Calculated properties

Compound  Space group  Case  Functional  Remark  Result
monoclinic KSbS2  C2/c, no. 15  (001)-oriented surface, 14.6 Å film  r²SCAN  -  E_vac − E_CBM 3.29 eV
Ag  -  slab cut parallel to the (0001) plane, about 12 Å thick, with Au for the outermost Ag  PBE  -  average nearest-neighbour interatomic distance 2.917 Å; thickness between the outermost atoms 9.661 Å; nearest-neighbor distance between a substituted site and the rest of the film 2.961 Å
monoclinic Mo2ReS6  Cm, no. 8  two-dimensional structure, 2 layers  PBE+D3(BJ)  -  energy of cleavage 0.60 J/m^2
monoclinic SnGeS2Se2  Pm, no. 6  -  r2SCAN+rVV10  -  hole effective mass (harmonic mean over directions) 0.555 m0
orthorhombic In2Ga5P7  Imm2, no. 44  Hf-on-In substitution (HfIn), 1 in 4  r²SCAN  doubtful: the moment doesn't fit the electron count, so bands are partly filled on this k-mesh  total spin magnetic moment of the cell 0.564 μ_B; largest local spin magnetic moment μ_spin 0.149 μ_B
rhombohedral Zn2SSe  R3m, no. 160  (11-20)-oriented surface, 5.8 Å film  HSE06@PBE  -  E_vac − E_CBM 3.40 eV
monoclinic GaAl3O6  Cm, no. 8  neutral vacancy on the Al sublattice (VAl) (site 1 of 3), 30-atom cell, from the pure elements  MACE-MPA-0 (machine-learned potential)  -  energy of formation 12.24 eV
Nb2GaC MAX phase  -  neutral vacancy on the Nb sublattice (VNb), 32-atom cell, from the pure elements  MACE-MPA-0 (machine-learned potential)  -  energy of formation 3.67 eV
tetragonal Co3S4  I4_1/amd, no. 141  Al-on-Co substitution (AlCo) (6-fold site), 1 in 12  PET-OMat-S (machine-learned potential)  doubtful: the cells may differ in a second way, such as a distortion that only some of them made, so their differences needn't come from the stated change  substitution energy E_sub -0.77 eV
monoclinic GaAl3As4  Cc, no. 9  -  PBEsol  doubtful  average electron effective mass 0.10 m0
monoclinic Ti2NbN3  C2/m, no. 12  -  PBEsol  -  computed energy gap 0.00 eV
trigonal ZnSiP2  P3m1, no. 156  (11-20)-oriented surface, 5.7 Å film  PET-OMat-S (machine-learned potential)  -  γ_surf 0.55 J/m^2